DFT results

Sc2NaAsO6 [#146] by DFT (PBEsol) → static k value 14.2
Rb2KAg3Sb2 [R-3m] by DFT (PBEsol) → static k value 14.8
Cs2UO4 (cesium uranium oxide) [#139], biaxially strained by +2.25% in the (001) plane, cell otherwise fixed by DFT (PBEsol) → static k value 14.8
Al4Ga2P3As3 [#156] by GAM → static k value 11.3
Mg3STe2 [#44] by DFT (PBEsol) → static k value 7.9
LiVSe2 [R3m] by DFT (PBEsol) (remark: doubtful) → static k value 20.6
MgSnH6 [R-3] by DFT (PBEsol) (remark: doubtful) → static k value 14.4
CdCu2I4 (cadmium copper iodide) [#121] by DFT (PBEsol) (remark: doubtful) → static k value 7.6
Li6UO6 (lithium uranium oxide) [#166], uniaxial strain ε = +3% along [1-100] by DFT (PBEsol) → static k value 7.1
TiSiO4 [#65] by r2SCAN meta-GGA (remark: doubtful: two programs disagree under PBEsol) → static k value 61.5 [experimental value: Ti0.5Si0.5O2 (alloy): static permittivity = 23 (sol-gel film calcined at 600 C, 0.5 kHz to 13 MHz, approximate)]
ZnBeSeTe [#25] by DFT (PBEsol) → static k value 9.9
CaCd2P2 (calcium cadmium phosphide) [#164], +2% equibiaxial strain in (0001) by DFT (PBEsol) (remark: doubtful) → static k value 23.7